Simulation summary

single Zr adatom at a close-packed step of Rh(100) by transition-state theory on PBEsol (remark: the same calculation in r2SCAN+rVV10 missed its lab check on barriers) → hopping rate per path along the step edge, at its foot, at 25 °C 920 s⁻¹, hopping rate per path along the step edge, at its foot, at 100 °C 78000 s⁻¹, hopping rate per path along the step edge, at its foot, at 250 °C 1.2e+07 s⁻¹, hopping rate per path along the step edge, at its foot, at 400 °C 2e+08 s⁻¹
Ti (space group P6_3/mmc), Rh interstitial migration by optB86b-vdW on r2SCAN geometries (remark: not checked against measurements) → dissolution energy of Rh at the rate-limiting saddle point (reference: bulk rhodium) 0.85 eV
a 2-atom Au cluster on hydroxylated monoclinic HfO2(-111), with 2.3 terminal OH and 2.3 bridging OH per nm², unreacted with the surface by HSE06+D3(BJ)//r2SCAN+rVV10 (remark: the same calculation in r2SCAN+rVV10 missed its lab check) → total energy difference, heaped or upright configuration minus flat-lying configuration 0.59 eV
β-phase Si3N4(0001) at coverages of 6.0 NH2 nm⁻² and 6.0 NH nm⁻², reaction N-Zr(C5H5)(NH2)2* + NH3 → N-Zr(NH2)3* + CpH (co-reactant's ligand exchange; following N-H* + ZrCp(NMe2)3 → N-Zr(C5H5)(NMe2)2* + HNMe2 and then N-Zr(C5H5)(NMe2)2* + NH3 → N-Zr(C5H5)(NH2)(NMe2)* + HNMe2 and then N-Zr(C5H5)(NH2)(NMe2)* + NH3 → N-Zr(C5H5)(NH2)2* + HNMe2; the grafted Zr is bonded to one NH of the surface), cell area 1.50 nm² by r2SCAN+rVV10 → highest occupied level of the slab relative to the vacuum level before the reaction -4.38 eV, E_LUMO of the slab vs. vacuum (before the step) -0.74 eV, Δμz per cell at the TS relative to the surface before reaction (z along the outward normal) 0.10 e Å, transition-state Hirshfeld charge of the reacting zirconium atom 0.99 e
Pd2Si (palladium silicide) (space group P-62m), dissolved Os, chemical-potential range limited by precipitation of the pure elements or by vacancies forming spontaneously, without other compounds as competing phases by RPBE on r2SCAN geometries (remark: not checked against measurements; this route is in doubt) → equilibrium interstitial diffusion activation energy Q in the Pd-rich limit, measured from its lowest-energy site 2.29 eV, equilibrium interstitial diffusion activation energy Q in the Si-rich limit, measured from its lowest-energy site 3.28 eV
amorphous In-Ga-O with In:Ga = 2:1, Ga atom (bonded to 6 O at 1.90 to 2.03 Å), non-defective cell, melt-quench realization 3 by r2SCAN (remark: such values missed their lab check; a learned potential made the glass) → NQCC C_Q for Ga-71 -10.5 MHz, asymmetry ηQ of the quadrupole coupling tensor 0.50
polar orthorhombic (Pca21) ZrO2 with Ho on 18.8% of the cation sites and compensating vacancies on 4.69% of the O sites, cell and ions relaxed to zero stress, single Zr26Ho6O61 SQS cell by r2SCAN+rVV10 (remark: the polar phase is strongly distorted; a more distorted form of the stress-free polar phase is lower) → mass density 6.489 g/cm³, ω_eff of the polar phonons 261 cm^-1
gas-phase ligand exchange Pt(CH3)3Cp + GeH4 → PtH(CH3)2Cp + GeH3CH3 by ωB97X-D3(BJ) → Δ‡S at 298 K and 1 bar (singlet PES, referenced to separated reactants) -169.8 J/(mol K), ΔZPE‡ (singlet, relative to separated reactants) 6.3 kJ/mol
wurtzite GaN (space group P63mc), interstitial As, charge +3, no free-carrier scattering, averaged over directions by r2SCAN + T-matrix and Boltzmann transport (remark: this method missed its lab check on dopants that give free carriers; the defect's scattering is probably a little low) → critical defect concentration for a 10% drop in κL at 300 K 2.2e+18 cm^-3, critical defect concentration for a 50% drop in κL at 300 K 2.8e+19 cm^-3
Ni(acac)2 + SiH2I2 → Ni(acac)I + SiH2IOC(CH3)(CHC(CH3)(O)) (gas phase), acac: acetylacetonate by ωB97X-D3(BJ) → separation between the Si and I atoms of the second reactant's reacting bond 2.41 Å, Mayer bond order (MBO) of the reactive Si–I bond in the second reactant 1.18, Hirshfeld partial charge on the Si atom of the second reactant 0.24 e
bond scission of adsorbed CH3C(CH2)(CH3)NH2 that gives CH3C(CH)(CH3)NH2* and H* on tungsten (110) by optB88-vdW//rev-vdW-DF2 (remark: the same calculation in rev-vdW-DF2 missed its lab check) → reaction barrier measured from the adsorbed reactant 0.57 eV
Al2SbAs (space group P-4m2), interstitial P, an ordered alloy, with the pure elements as reservoirs by r2SCAN+rVV10 with HSE06 band edges (remark: a lower state may be missing; not checked against measurements) → formation energy with the Fermi level at midgap 2.19 eV, favoured charge state with the Fermi energy at the middle of the band gap 0.00 e
h-BN (space group P6_3/mmc), B-on-N antisite, total magnetic moment 1 μB for q = +1 and 0 μB for q = 0 by HSE06 (remark: one vibration describes it poorly; such values missed their lab check) → Huang–Rhys factor S for relaxation in charge state +1 from the geometry of charge state 0 22, effective vibrational energy ħΩ of the charge +1 state along the +1/0 configuration coordinate 30 meV, Huang–Rhys factor S for relaxation in charge state 0 from the geometry of charge state +1 83, effective vibrational energy ħΩ of the charge 0 state along the +1/0 configuration coordinate 15 meV, emission FWHM at 0 K for electron capture in charge state +1 0.38 eV
diamond cubic Si, Se-Ge pair (Se(Si)–Ge(Si)), total magnetic moment 1 μB for q = +1 and 0 μB for q = 0 by DD-r2SCAN (remark: from an extrapolated curve; such barriers missed their lab check, and real ones can be far lower) → classical electron trapping barrier from configuration-coordinate potential energy curves, defect charge +1 before capture 1.34 eV
bare Ir(111) surface, band of the Si-H stretch of SiH2 bonded to three Ir (the lower in wavenumber of 2 such; one mode per cell) at the reacting site before the step SiH3* → SiH2* + H* (earlier: SiH4 dissociates at its bond to H), 1.0 nm² surface cell by r2SCAN+rVV10 (remark: one H had left the Si atom beforehand, which the equation doesn't show) → average interatomic distance in the bonds that stretch 1.496 Å, bond-parallel Cartesian force constant k∥ between the two bonded atoms 15.0 eV/Å²
regular Si-O bond adjacent to the SiO2/Si(001) interface, 0.7 Å into the amorphous SiO2 from interface 1, total charge 0, reaction: among the atoms of Si-O + HF, a step that breaks F-H and forms Si-F and O-H by r2SCAN + harmonic transition-state theory (remark: one path at one site in one model; a more direct path may be much lower; only H's modes are counted; no tunnelling; not checked against measurements) → hydrogen-to-deuterium isotope effect on the backward reaction rate at 125 °C 3.7, hydrogen-to-deuterium isotope effect on the backward reaction rate at 400 °C 2.4
substitutional S on a top-layer Si site of the Mo/Si-terminated tetragonal MoSi2(110) surface, off-site relaxation of S by BEEF-vdW on rescaled rev-vdW-DF2 geometries (remark: the same calculation in rev-vdW-DF2 missed its lab check on pure metals) → substitution energy of S for Si (S referenced to gas-phase H2S minus H2, Si to solid Si) -0.91 eV, energy of the impurity at this site relative to the same kind of site 4.5 Å deep (negative means more stable here) -2.30 eV
hydroxylated α-Al2O3(0001), with 15.3 bridging OH per nm², C atom (bonded to 3 H and Al; C-Al 1.98 Å; one of 2 alike) of intact adsorbed Al2Me6, coverage 0.73 per nm² by r2SCAN+rVV10 (remark: partly dissociated, with a bond stretched by over 18%) → r(C-H) 1.10 Å, height h above the top non-H atom of the adsorbate-free slab 2.8 Å
Cr/1T-SnS2 monolayer (single adatom) by HSE06//r2SCAN+rVV10 (remark: the same calculation in r2SCAN+rVV10 missed its lab check on barriers) → activation energy for adatom hopping along the easiest direction 1.150 eV
H2O(ads) → OH(ads) + H(ads) on MeCp-covered Ru(0001) (1.9 MeCp/nm²), supercell area of 1.59 nm² by optB88-vdW//rev-vdW-DF2 (remark: the same calculation in rev-vdW-DF2 missed its lab check on clean surfaces' barriers; the clean surface's cell may differ in width) → ETS(covered) − ETS(clean), both relative to the gas phase -0.09 eV
the reaction CoCp(CO)2* → Co(cyclo[CCHCHCHCH])(CO)2* + H* on Co/Si-terminated CoSi(100) precovered with 6.4 Cl per nm², 1.56 nm² cell by r2SCAN+rVV10//rev-vdW-DF2 (remark: the same calculation in rev-vdW-DF2 missed its lab check on clean surfaces' barriers; the energy of spin polarization is rev-vdW-DF2's; the slab's lower magnetic state isn't used) → ETS(covered) − ETS(clean), both relative to the gas phase 1.63 eV
amorphous In-Ga-O with In:Ga = 1:5, O atom (of a hydroxyl; neighbours Ga at 1.93 Å (which has 4 O), Ga at 2.03 Å (5 O), In at 2.46 Å (6 O); H at 0.997 Å; 1.0 Å from the defect) at interstitial H (charge +1; as a hydroxyl; nearest metals Ga at 2.5 Å, In at 2.6 Å, Ga at 2.6 Å, Ga at 2.7 Å and In at 2.8 Å), 1 eV line broadening, absolute energy scale set by the measured peak of ZnO by r2SCAN with half a core hole (remark: such values missed their lab check; a learned potential made the glass) → O K-edge onset energy (σ = 0.25 Mb) 534.33 eV, O K-edge XAS intensity-weighted average energy (IWAE, 528–548 eV) 540.44 eV, O K-edge XAS peak position (1st of 2 peaks) 536.0 eV, O K-edge absorption peak energy (2nd of 2 peaks) 540.4 eV
reaction Al(C2H5)3Cl* + ZrCpCl2* → Zr(C2H5)CpCl2* + Al(C2H5)2Cl* on Al-terminated D023-ZrAl3(110) by optB88-vdW//rev-vdW-DF2 (remark: this method puts whole depositions too far uphill; a bond is so stretched that an adsorbate may be little more than its pieces) → surface reaction energy ΔE, each adsorbate in its own cell 0.01 eV
cubic Y2O3, substitutional Mn impurity at the Y site, on Y bonded to 6 O at 2.28 Å on average, magnetization 4 μB per cell at charge 0 and 5 μB per cell at charge -1 by DD-r2SCAN (remark: the host also self-traps holes; such barriers missed their lab check, and real ones can be far lower) → Eb (Marcus), hole capture, q = -1 0.26 eV